{"compound": "chlorine at the Σ11 [1-10](113) symmetrical tilt grain boundary in body-centered cubic tungsten", "system": "solute coverage of 1.0 nm⁻²", "method": "DFT (PBEsol)", "remark": "the same calculation in r2SCAN missed its lab check", "impurity segregation energy at its preferred segregation site, relative to its preferred site in bulk tungsten (negative if bound) [eV]": -2.87}